DFT results

Q: What does GAM give for Co2IrZr3 in P-3m1 (remark: doubtful: it includes the strain energy of another functional's geometry)?
A: The formation enthalpy is -0.32 eV per atom.

Task: estimate the PBEsol result for Al2Li in Fm-3m.
Answer: formation enthalpy 0.22 eV per atom

Q: What does WC give for KNaTlPO4 in I-4?
A: The formation enthalpy is -1.99 eV per atom.

Q: What does MACE-MPA-0 (machine-learned potential) give for Yb4Sb2O in I4/mmm?
A: The formation enthalpy is -1.76 eV per atom.

Q: What does RPA@r2SCAN give for Ti2Nb3Ni5 in P4/mmm?
A: The formation enthalpy is -0.20 eV per atom.

Q: What does r2SCAN+SOC give for TaAsTe in Immm (remark: doubtful: it includes the strain energy of another functional's geometry)?
A: The formation enthalpy is -0.38 eV per atom.

Q: What does r2SCAN give for Au2AlInS4 in P2221 (remark: doubtful: it includes the strain energy of another functional's geometry)?
A: The formation enthalpy is -0.56 eV per atom.

Task: estimate the r2SCAN result for Au2BeGeO4 in I-4.
Answer: formation enthalpy -1.12 eV per atom

Q: What does HSE06 give for Ta3Si4Ge2 in C2 (remark: doubtful: it includes the strain energy of another functional's geometry)?
A: The formation enthalpy is -0.43 eV per atom.

Q: What does r2SCAN give for Ba2CoPtN in P4/mmm (remark: not the ground state; doubtful)?
A: The formation enthalpy is -0.55 eV per atom.

Q: What does vdW-DF-cx give for InAgLi2 in F-43m?
A: The formation enthalpy is -0.28 eV per atom.

Q: What does SCAN give for SnAu2 in Fm-3m?
A: The formation enthalpy is -0.02 eV per atom.

Q: What does SOGGA give for Cu2Ag2Co3 in C2/m (remark: doubtful: it includes the strain energy of another functional's geometry)?
A: The formation enthalpy is 0.20 eV per atom.

Task: estimate the LDA result for Cs2RuF6 in P-3m1 (remark: doubtful: it includes the strain energy of another functional's geometry).
Answer: formation enthalpy -2.52 eV per atom

Q: What does r2SCAN give for InNi2CoSb in P3m1?
A: The formation enthalpy is 0.05 eV per atom.

Q: What does OFR2 give for Ga5NPAs3 in P1 (ordered P1 structure with 45% unlike-atom pairs) (remark: doubtful: it includes the strain energy of another functional's geometry)?
A: The formation enthalpy is -0.34 eV per atom.